Simulation summary

a mean-field microkinetic model on RPBE//rev-vdW-DF2 (worse than guessing on published processes) gives thermal ALD of Rh on Rh(111) from Rh(CH2CHCHCH2)Cp, then chd (doses: 10 Pa for 2 s then 100 Pa for 10 s, with 5 s purges, chd: 1,3-cyclohexadiene) (remark: this model missed its lab check; the precursor already loosens a ligand as it lands; the model has no sink for the precursor's carbon, so any that stays limits growth; no growth of Rh, with solid C favoured; that may be false, as this functional puts deposition too far uphill) a net growth per cycle (GPC) of Rh at 400 °C of 0.0056 atoms/nm².